DFT results

crystal & case & functional & remark & result \\
\hline
fluorinated wurtzite ZnO(10-10), with 11.9 F per nm² & surface Zn atom (bonded to 3 F and O, and to Cl of the adsorbate; 1.4 Å below the adsorbate-free surface's top heavy atom; Zn-F 1.94 to 2.03 Å, Zn-O 2.09 Å, Zn-adsorbate Cl 2.45 Å) beside reacted HfCl4 (split into Cl3Hf (on F, O and Zn) and Cl (on Zn)), surface coverage 0.75 nm⁻² & HSE06 ΔSCF on r2SCAN+rVV10 geometries & its lab check passed, but had no case like this; the surface is metastable, as it has a lower form; its calibration, in a metal, may not carry over; other products may be lower & Zn 2p3/2 BE (vs. E$_{vac}$ of the adsorbate-free surface, one-point calibration to experiment) 1028.57 eV \\
amorphous InGaZnO$_4$ surface at a coverage of 6.9 OH per nm² & Zn atom (in C2H5Zn; bonded to C, and to 2 O of the surface) of the adsorbed product of the step O-H* + ZnEt2 → O-ZnEt* + C2H6, surface coverage 0.86 nm⁻² & PBEsol ΔSCF on r2SCAN+rVV10 geometries & its lab check passed, but had no case like this; one small patch, and a learned potential made the glass; the surface is metastable, as it has a lower form; its calibration, in a metal, may not carry over; the product may have lower forms & Zn 2p3/2 BE (vs. E$_{vac}$ of the adsorbate-free surface, one-point calibration to experiment) 1026.78 eV \\
bare Ru(0001) & Zn atom (in CH3Zn; bonded to C, and to 3 Ru of the surface) of reacted ZnMe2 (split into CH3Zn (on Ru) and CH3 (on Ru)), coverage 0.99 per nm² & r2SCAN ΔSCF on r2SCAN+rVV10 geometries & its lab check passed, but had no case like this; its calibration, in a metal, may not carry over; other products may be lower & Fermi-referenced Zn 2p3/2 XPS binding energy calibrated to a single measured peak 1020.85 eV \\
clean (110)-oriented RuAl surface & Zn atom (in C2H5Zn; bonded to C, and to 2 Ru of the surface) of reacted ZnEt2 (split into C2H5Zn (on Ru) and C2H5 (on Ru)), surface coverage 1.00 nm⁻² & RPBE ΔSCF on r2SCAN+rVV10 geometries & its lab check passed, but had no case like this; its calibration, in a metal, may not carry over; other products may be lower & Fermi-referenced Zn 2p3/2 XPS binding energy calibrated to a single measured peak 1020.88 eV \\
amorphous Al$_2$O$_3$ surface at a coverage of 7.2 OH per nm² & Zn atom (in C2H5Zn; bonded to C, and to 3 O of the surface) of reacted ZnEt2 (split into C2H5Zn (on O) and C2H5 (on Al)), surface coverage 0.45 nm⁻² & r2SCAN ΔSCF on r2SCAN+rVV10 geometries & its lab check passed, but had no case like this; one small patch, and a learned potential made the glass; the surface is metastable, as it has a lower form; its calibration, in a metal, may not carry over; other products may be lower & Zn 2p3/2 BE (vs. E$_{vac}$ of the adsorbate-free surface, one-point calibration to experiment) 1026.80 eV \\